1. GeSi3 (R3m), (0001) plane strained biaxially by +1.5%: GFN1-xTB (tight binding) calculated E_g (direct) 0.846 eV